Formula, Symmetry, Case, Method, Remark, Result
amorphous In-Ga-Zn oxide (In:Ga:Zn = 2:1:2), -, "Ga atom (neighbours O at 1.84, 1.86, 1.87 and 1.89 Å; nearest metal In at 2.96 Å), defect-free, quenched sample 5", r2SCAN, not checked against measurements; a learned potential made the glass, initial-state Ga 1s binding energy relative to the average for gallium in the defect-free film -0.06 eV
hexagonal AlCTi₂, "P6₃/mmc, #194", "palladium diffusion via vacancies, substitutional on the Al site, paired with V_Al", optB86b-vdW on r2SCAN geometries, the same calculation in r2SCAN missed its lab check; diffusion in real samples may be far faster, "activation energy of diffusion with equilibrium vacancies, referenced to bulk Al 3.70 eV"
amorphous In-Ga oxide (In:Ga = 1:5), -, "O atom (bonded to 3 Ga; 3.14 Å from the defect) at interstitial H (charge -1; as H on metal; nearest metals Ga at 1.6 Å, Ga at 2.3 Å, Ga at 2.4 Å, Ga at 2.8 Å and Ga at 3.0 Å)", LAK on r2SCAN geometries, such values missed their lab check; a learned potential made the glass; usually not the lowest form at this charge, ¹⁷O quadrupolar coupling constant C_Q 4.40 MHz
MgZnO2, Pmc21, "Be on Mg's site, an ordered alloy", DD-RSH-CAM, -, max. stable charge state q 2 e; lowest stable defect charge state 0.00 e
antipolar orthorhombic (Pbca) HfO2 with Ti on 12.5% of the cation sites, -, "clamped to the polar phase's (001) plane at +2% biaxial strain, in its own lowest orientation, one quasi-random Hf28Ti4O64 cell", HSE06 on r2SCAN+rVV10 geometries, not checked against measurements, calculated E_g (counting any defect levels) 4.52 eV
wurtzite GaN with Be on 25% of the cation sites and Ge on 25% of the cation sites, -, "stress-free, one quasi-random Ga24Be12Ge12N48 cell", LDA, not checked against measurements, lattice constant a 3.055 angstrom; unit-cell parameter c 4.983 angstrom
pristine Pt(111) surface, -, "reaction CoCp(CO)2 → Co(C5H5)(CO)* + CO* (dissociative adsorption), slab model with a 1.07 nm² lateral cell", r2SCAN+rVV10, a structure isn't fully relaxed, transition-state Bader charge of the reacting Co atom 0.71 e; transition-state Bader charge of the reacting C atom 1.07 e
amorphous In₂O₃ (a-In₂O₃), -, "In atom (bonded to 6 O at 2.07 to 2.52 Å), sample 6, generated by quenching, no defect introduced", HSE06 on r2SCAN geometries, "such values missed their lab check, which had only other elements; a learned potential made the glass", C_Q (e²qQ/h) of ¹¹⁵In 167 MHz
HfO₄Zr, "Pc, #7", "Ga(Hf)–Y(Zr) pair, polar orthorhombic phase, Hf and Zr in alternate (001) planes, charge -1, spin 1/2, about C1 symmetry, nucleus: O with 1 Hf at 2.04 Å, 1 Ga at 2.06 Å and 1 Zr at 2.19 Å, 2.58 Å from the atom with the most spin", PBEsol on HSE06 geometries, this charge is never the stable one, a_iso(¹⁷O) -11.1 MHz; electron–nuclear dipolar coupling constant T for ¹⁷O (A∥ = A_iso + 2T) -20.3 MHz; e²qQ/h for ¹⁷O -1.89 MHz; spin density integrated over the atom's Voronoi cell 0.130 electrons
Na solute at the CSL-matched Cu(111)‖Ru(0001) interface, -, "A = 0.72 nm² per solute, coincidence lattice of 13:12 surface meshes, azimuthal rotation 16.1°, Ru strained by -2.7% and -2.7%", PBEsol, "the same calculation in r2SCAN missed its lab check; an idealized interface, with no sites tried inside the Ru; the conductor would break within itself first", "Rice-Wang ΔW_sep per solute, solute retained on the cleaved Ru surface (< 0 embrittling) -2.74 eV"
amorphous In-Ga-Zn-O (In:Ga:Zn = 1:1:4), -, "O atom (bonded to 2 Ga and 1 Zn; 3.16 Å from the defect) at an O vacancy (charge +2; the missing O was bonded to 1 Ga and 2 Zn; nearest metals Zn at 2.1 Å, Zn at 2.3 Å, Ga at 2.9 Å, Zn at 3.1 Å and Zn at 3.2 Å)", r2SCAN, such values missed their lab check; a learned potential made the glass, ¹⁷O quadrupolar coupling constant C_Q 4.48 MHz; η (EFG) 0.62
amorphous In-Ga-Zn oxide (In:Ga:Zn = 2:3:1), -, "O atom (bonded to 1 In and 2 Ga; 3.34 Å from the defect) at interstitial H (charge -1; as H on metal; nearest metals In at 1.7 Å, Zn at 2.7 Å, Zn at 2.9 Å, Ga at 3.3 Å and Ga at 3.8 Å)", r2SCAN, "not checked against measurements; a learned potential made the glass; usually not the lowest form at this charge; includes a lasting rearrangement of the glass; without the cell's charged background, about 0.2 eV higher per unit of positive charge; with the core hole its sign may differ", "initial-state O 1s binding energy relative to the average for oxygen in the defect-free film -0.41 eV; ΔE_B(O 1s, initial state) with respect to the same site in the defect-free cell 0.20 eV"
"one Mn atom on free-standing monolayer h-BN with a single B vacancy, at 4% biaxial tension", -, "where it lands, in a periodic sheet of 71 atoms", HSE06+rVV10 on r2SCAN+rVV10 geometries, -, highest occupied level relative to vacuum on the atom side -5.68 eV; E_LUMO − E_vac (atom side) -3.59 eV
"GaN(101̄0) passivated by one OH on each outermost Ga and one H on each outermost N, after replacing 4.1 OH per nm² by Br", -, "removal of one surface atom as GaBr3(g), periodic surface cell, 0.99 nm² in area", HSE06//r2SCAN+rVV10, not checked against measurements; an upper bound, "ΔE_removal at the most favorable site found, with any ligands drawn from the surface 5.49 eV"
α-cristobalite SiO2(101) with 4.9 single silanols per nm², -, "reaction Sn-O-H* + Ti(OMe)4 → Sn-O-Ti(OMe)3* + MeOH (next cycle's ligand exchange; following O-H* + SnCl4 → O-SnCl3* + HCl and then O-SnCl3* + H2O → O-SnCl2(OH)* + HCl and then O-SnCl2(OH)* + H2O → O-SnCl(OH)2* + HCl and then O-SnCl(OH)2* + H2O → O-Sn(OH)3* + HCl; the grafted Sn is bonded to one O and one OH of the surface), 1.63 nm² cell", RPBE//r2SCAN+rVV10, r2SCAN+rVV10 missed its lab check on barriers; a lower path may exist; other bonds change too; the starting surface has a lower form, "activation energy from the adsorbed state 0.78 eV; E(TS) − E(separated reactants) 0.40 eV; E_a,rev (from adsorbed products) 0.20 eV; overall barrier E_b (biggest climb from any state to a downstream state, up to and including desorption) 0.78 eV"
hydroxylated α-Al₂O₃(0001) (15.3 bridging OH/nm²), -, "band of the O-H stretch of weakly hydrogen-bonded OH bonded to two Al (the higher in wavenumber of 2 such; one mode per cell) at the reacting site before the step O-SiMe3* + AlMe3 → O-AlMe2* + SiMe4 (earlier: SiMe3(NMe2) binds at O-H and loses NMe2 as HNMe2), computational cell 1.4 nm² in area", r2SCAN+rVV10, such values missed their lab check in r2SCAN+rVV10; rough for a hydrogen-bonded group, Morse estimate of the anharmonic vibrational wave number 3699 cm⁻¹
S adatom on W(110), -, -, PBEsol, not checked against measurements, energy change on adsorbing an isolated atom on the surface (negative if bound) -6.734 eV
"breaking of the silicon-oxygen (Si-O) bond of Si(CF₃)(OH)₂-OSiH₃, a cluster model of a low-k film or a silane monolayer, by the F⁻ anion in water", -, "3 additional explicit water molecules, 1 M etchant, associative mechanism", LC-ωPBE-D3(BJ)/SMD//B3LYP-D4, this method missed its lab check; the change with temperature is unreliable, log10 of the Eyring rate constant per bond (s⁻¹) at 80 °C and 1 M etchant 0.6
F adatom on Ru(101̄0), -, -, PBEsol, -, shortest distance to an Ru atom at the most stable adsorption site 2.10 angstrom; elevation above the unadsorbed surface's outermost atom at the energetically lowest site 1.70 angstrom; Bader partial charge at the energetically preferred site -0.62 e; magnitude of the Hirshfeld atomic spin population N↑ − N↓ of the adatom at the minimum-energy site 0.00 Bohr magnetons
SiH₃ on the (321) surface of molybdenum precovered with 5.4 silicon atoms per nm², -, slab area 1.11 × 10⁻¹⁴ cm² per cell, rev-vdW-DF2, an adsorbed state may be short-lived, adsorbate net charge from Bader charge analysis -0.39 e; ΔΦ (after minus before adsorption) -0.07 eV; highest harmonic vibrational frequency of the adsorbate 2136 cm⁻¹
amorphous In-Ga-Zn-O (In:Ga:Zn = 1:2:1), -, "O atom (bonded to 1 In, 1 Ga and 1 Zn; 2.03 Å from the defect) at interstitial H (charge -1; as a hydroxyl; nearest metals Zn at 2.2 Å, Ga at 2.2 Å, In at 2.7 Å, Zn at 2.8 Å and Ga at 3.1 Å)", r2SCAN, "not checked against measurements; a learned potential made the glass; metals trap two of the electrons, and in HSE06 such forms are almost never as stable as charge +1; without the cell's charged background, about 0.2 eV higher per unit of positive charge; with the core hole its sign may differ", "initial-state O 1s binding energy relative to the average for oxygen in the defect-free film -0.11 eV; ΔE_B(O 1s, initial state) with respect to the same site in the defect-free cell 0.20 eV"
amorphous In-Ga-Zn-O (In:Ga:Zn = 5:1:6), -, "O atom (bonded to 1 In and 3 Zn; 3.50 Å from the defect) at interstitial H (charge -1; as a hydroxyl; nearest metals Zn at 2.3 Å, Zn at 2.4 Å, Zn at 2.5 Å, In at 2.9 Å and Zn at 2.9 Å)", r2SCAN, "such values missed their lab check; a learned potential made the glass; it may ionize in a larger cell; metals trap two of the electrons, and in HSE06 such forms are almost never as stable as charge +1; includes a lasting rearrangement of the glass", ¹⁷O quadrupolar coupling constant C_Q 3.39 MHz; η (EFG) 0.78
amorphous In-Ga-Zn-O (In:Ga:Zn = 4:1:1), -, "Ga atom (bonded to 5 O; 3.70 Å from the defect) at an O vacancy with one H 3.2 Å away (charge -1; as H on metal; the missing O was bonded to 2 In, 1 Ga and 1 Zn; the metals nearest to the vacant site are Ga at 1.5 Å, In at 1.9 Å, In at 2.1 Å, Ga at 3.7 Å and In at 3.8 Å)", r2SCAN, "not checked against measurements; a learned potential made the glass; it may ionize in a larger cell; metals trap two of the electrons, and in HSE06 such forms are almost never as stable as charge +1; includes a lasting rearrangement of the glass; without the cell's charged background, about 0.2 eV higher per unit of positive charge; with the core hole its sign may differ", "initial-state Ga 1s binding energy relative to the average for gallium in the defect-free film 0.47 eV; ΔE_B(Ga 1s, initial state) with respect to the same site in the defect-free cell 0.36 eV"
Re_4 cluster on the clean GaAs(110) surface, -, "most stable cluster geometry obtained, surface reaction not included", HSE06+D3(BJ)//r2SCAN+rVV10, the same calculation in r2SCAN+rVV10 missed its lab check; may include a change of the surface itself; rests on an intact structure that is metastable against reacting with the surface; the flat form isn't level, island binding energy per atom with respect to well-separated adatoms (> 0 if bound) 1.35 eV; E_b/n relative to isolated gas-phase atoms (positive = bound) 4.80 eV; splitting energy into 2-atom + 2-atom adsorbed clusters 2.58 eV